First-principles data

We ran DFT (r2SCAN) on LaBS3 in Pna21 and found that its volume per atom is 21 Å³/atom.
When TmZrGa₄ in Imm2 (pair: Tm Zr) is calculated with a learned potential, in random cells that it relaxed and DFT didn't, the E_ord (MLIP energies, cells relaxed with the MLIP and not DFT) is -1 meV/atom.
We ran the study of a defect (r2SCAN, against HSE06's band edges, with one trapped carrier's self-interaction removed) on an As-for-Se substitution (As(Se)) in CuMgZn₂AlSe₂S₃ in C222₁ and found that its formation energy of the defect with the Fermi level at mid-gap, under growth conditions that favour it is 0.81 eV.
When Ba2CdO3 in Immm is calculated with r2SCAN+rVV10, the volume per atom is 19 Å³/atom.